When Rb2K2Ag2AsP (Pm) is calculated with GAM (remark: doubtful: it includes the strain energy of another functional's geometry), the ΔH_mix relative to RbKAgP (P21/m) and RbKAgAs (P21/m) is 1.542 meV/atom.